Calculated properties

revTPSS gives Cu2VTeS3 (space group Cm) (+1.5% biaxial strain in the (001) plane) a calculated E_gap of 0.00 eV.
rev-vdW-DF2 gives CdSSe₂Zn₂ (space group Cm, no. 8) (ε_[100] = +3%, uniaxial) an E(ε) − E(0) of 6.204 meV/atom and a uniaxial tensile stress (negative in compression) of 2.293 GPa.